DFT results

## amorphous HfO2 with 6.7 OH/nm², reaction AlMe3 → AlMe2* + Me* (AlMe3 = trimethylaluminium), 1.19 nm² cell, gas at 10 Pa
transition-state theory on rev-vdW-DF2//r2SCAN+rVV10 results
remark: this method missed its lab check on sticking probabilities; one patch of a glass that a learned potential made; with estimated vibrations
log10 k_fwd (k_fwd in s⁻¹, adsorbed reactant) at 250 °C: 7.2

## gaseous HfF4, name: hafnium tetrafluoride
ωB97M-V without VV10//ωB97X-D3(BJ) results
dipole moment: 0.01 D

## adsorbate-free Rh(111), Si atom (bonded to 2 Cl, and to 3 Rh of the surface) of intact adsorbed SiCl2, coverage 1.01 per nm²
PBEsol ΔSCF on r2SCAN+rVV10 geometries results
remark: its lab check passed, but had no case like this; at best metastable, as a reacted form is lower
binding energy of the Si 2p3/2 photoemission line (zero at the Fermi level, calibrated using one measured line): 100.36 eV

## clean tungsten (110) surface, bis(tert-butylimido)bis(dimethylamido)molybdenum adsorbed on a full inhibitor layer of acetic acid (bound by AcOH → C2H3O2* + ½ H2; 7.4 per nm²), 1.48 nm² cell
rev-vdW-DF2//r2SCAN+rVV10 results
remark: not checked against measurements
molecular adsorption energy (negative if bound): -0.57 eV